Relaxed structures from a DFT study of a free-standing 0.99 nm thick (110) film of CuAl2 (I4/mcm); 9 atomic layers, both faces Al-terminated and cut 1.35 Å above the next Al layer, with 4.9 Cl atoms/nm² adsorbed in an ordered layer on the top face

They can include metastable forms, forms that only their symmetry keeps from distorting, and reference structures, such as a clean host or a free molecule. Many lattices were held, and may come from another functional.

A film (10 Al, 1 Cl and 4 Cu atoms), relaxed in PBEsol:
15
Lattice="4.7938 0 0 2.3969 4.2391 0 0 0 23.5" pbc="T T F"
Al 4.839 0.689 7.528
Al 4.815 3.436 7.531
Al 2.439 2.071 8.762
Cu 3.64 4.195 9.684
Cu 6.035 4.186 9.69
Al 4.831 2.071 10.386
Al 2.455 0.735 11.788
Al 2.488 3.417 11.792
Al 4.901 2.084 13.068
Cu 6.095 4.208 13.889
Cu 3.698 4.2 13.957
Al 2.5 2.084 14.665
Al 4.854 0.798 15.991
Al 4.959 3.372 15.986
Cl 3.727 4.218 17.789

A film (10 Al, 1 Cl and 4 Cu atoms), relaxed in PBEsol:
15
Lattice="4.7938 0 0 2.3969 4.2391 0 0 0 23.5" pbc="T T F"
Al 4.802 0.756 7.504
Al 4.797 3.486 7.505
Al 2.399 2.128 8.754
Cu 3.598 0.011 9.646
Cu 1.202 0.004 9.65
Al 4.801 2.127 10.36
Al 2.395 0.78 11.734
Al 2.394 3.455 11.725
Al 4.784 2.119 13.099
Cu 1.189 0 13.823
Cu 5.985 4.235 13.82
Al 2.39 2.115 14.737
Al 4.782 0.784 15.866
Al 4.786 3.443 15.867
Cl 2.382 2.193 17.188

A film (10 Al, 1 Cl and 4 Cu atoms), relaxed in PBEsol:
15
Lattice="4.7938 0 0 2.3969 4.2391 0 0 0 23.5" pbc="T T F"
Al 4.83 0.757 7.444
Al 4.83 3.465 7.444
Al 2.446 2.112 8.672
Cu 3.642 4.236 9.591
Cu 6.038 4.227 9.591
Al 4.837 2.112 10.321
Al 2.469 0.777 11.687
Al 2.469 3.458 11.69
Al 4.899 2.121 13.077
Cu 3.697 0.012 13.791
Cu 3.698 4.232 13.792
Al 2.496 2.127 14.716
Al 4.912 0.633 15.979
Al 4.912 3.68 15.991
Cl 4.901 2.164 17.783

A film (10 Al, 1 Cl and 4 Cu atoms), relaxed in r2SCAN:
15
Lattice="4.7938 0 0 2.3969 4.2391 0 0 0 23.5" pbc="T T F"
Al 4.801 0.753 7.515
Al 4.762 3.498 7.515
Al 2.385 2.126 8.748
Cu 1.186 0.006 9.668
Cu 3.583 0.006 9.661
Al 4.781 2.126 10.34
Al 2.371 0.784 11.766
Al 2.398 3.468 11.766
Al 4.781 2.126 13.025
Cu 1.186 0.006 13.923
Cu 3.583 0.006 13.876
Al 2.385 2.126 14.566
Al 4.744 0.847 15.945
Al 4.819 3.405 15.945
Cl 1.186 0.006 17.747
